Computed values

* a-SiO2 (4.1 OH/nm²), H2O adsorbed on a full inhibitor layer of methanesulfonic acid (bound by MeSO3H + OH* → CH3SO3* + H2O; 3.4 per nm²), 1.45 nm² cell, gas at 10 Pa: transition-state theory on r2SCAN+rVV10 (remark: this method missed its lab check on layers' densities and losses; one patch of a glass that a learned potential made; the slab has a lower form) log10 of the equilibrium fractional coverage by the intact molecule, ignoring reactions (250 °C) -5.8